DFT results

Crystal, Case, Functional, Remark, "Atom-averaged electrostatic potential shift, WS2 minus polar layer [V]"
WS2/CuBiP2S6 heterostructure (monolayer on polar monolayer), "commensurate 2×2 on 1×1 cell with the polar layer strained, on reversal of that layer's dipole to point toward WS2 instead of away", rev-vdW-DF2 with spin-orbit coupling, not checked against measurements, 0.259